DFT results

## cubic K₂Sn₂O₃, Kᵢ[0] center, supercell of 28 atoms
GGA-PBEsol results
remark: doubtful
net magnetic moment of the simulation cell (spin only): 0.188 Bohr magnetons
maximum local spin moment: 0.010 Bohr magnetons

## NbWSSe3 [P3m1], neutral Se vacancy (site 2 of 3), 24-atom cell
rev-vdW-DF2 results
near-Fermi-level density of states (DOS, window half-width ≈ 0.4 eV): 0.474 states/eV per atom

## PdNiAg2 [Pmmm], (110) surface, 6.9 Å film
PET-OMat-S (machine-learned potential) results
E_surf: 1.0 J/m²

## CoPtCu₅(010) surface [Cm], 5.2 Å thick layer
GGA-PBEsol results
workfunction: 4.7 eV

## 3R-niobium disulfide
LDA (VWN) results
near-Fermi-level density of states (DOS, window half-width ≈ 0.2 eV): 0.859 states/eV per atom
Fermi velocity averaged over the Fermi surface: 2.548 10⁵ m/s

## NiAs-type BiNi(101̄0) surface, 3.6 Å thick layer
GGA-PBE results
near-Fermi-level density of states (DOS, window half-width ≈ 0.2 eV): 1.321 states/eV per atom

## Zn3STe2 [Cm], (010) surface, 18.9 Å film
GGA-PBE results
electron affinity χ: 4.0 eV

## LaScSi [I4/mmm], (100) surface, 8.7 Å film
GGA-PBE results
E_surf: 1.1 J/m²

## Al5P3N2 [R3m], (11-20) surface, 7.2 Å film
GGA-PBEsol results
remark: doubtful: it includes the strain energy of another functional's geometry
E_surf: 0.7 J/m²

## MnCoAs(100) surface [Pmm2], 5.3 Å thick layer
GGA-PBEsol results
workfunction: 4.3 eV

## AlGa₃N₄ [P3m1], V_Al[0] center, supercell of 32 atoms
GGA-PBE results
net magnetic moment of the simulation cell (spin only): 3.002 Bohr magnetons
maximum local spin moment: 0.499 Bohr magnetons

## SnSi₅ [I4̄m2], Si_Sn[0] center, Si-rich limit, 30-atom supercell
GGA-PBEsol results
E_form: 0.1 eV

## cesium strontium chloride (CsSrCl₃) [Cmcm]
GGA-PBEsol results
min. optical phonon freq. at Γ (imag. as negative): 36.87 cm^-1

## ThBi₂ [P4/nmm]
r²SCAN results
remark: doubtful
near-Fermi-level density of states (DOS, window half-width ≈ 0.2 eV): 0.382 states/eV per atom

## MgSiO3 [R32]
GGA-PBE results
electron effective mass m*: 0.38 mₑ

## PdTe2 [Pa-3]
GGA-PBE results
a-axis length: 6.686 angstrom
density ρ: 8.037 g cm⁻³
average nearest-neighbor distance: 2.764 angstrom
minimum interatomic distance: 2.764 angstrom
observed: PdTe2 (Cd(OH)2 (C6) type, P-3m1): density = 8.33 g/cm³ (single crystal, pycnometry)